{"formula": "hafnium oxide (HfO2)", "sg": "Pca21", "case": "interstitial oxygen next to hydrogen at an interstitial site, charge 0, spin 1/2, about C1 symmetry, nucleus: Hf with 8 O at 2.09 to 2.58 Å, 2.12 Å from the atom with the most spin", "xc": "r²SCAN on HSE06 geometries", "remark": "this charge is never the stable one; the electron may be partly the host's own; the isotropic part lacks core polarization", "isotropic component of the ¹⁷⁷Hf hyperfine tensor [MHz]": -13.0, "¹⁷⁷Hf anisotropic hyperfine parameter b (A∥ = a + 2b) [MHz]": 0.58}